First-principles data

## Na4Be4AsP3 in I4mm, at 9 GPa
HSEsol results
calculated smallest direct gap: 2.189 eV